DFT results

We ran PBE0-D3(BJ) on gaseous ZrF4(OMe2) and found that its shortest Zr-F distance (centre to ligand) is 1.902 Å, its longest Zr-F distance (centre to ligand) is 1.913 Å, its Zr-O distance (centre to ligand) is 2.370 Å, its intrinsic atomic orbital charge on the central Zr is 1.93 e and its Bader charge on the central Zr is 2.80 e.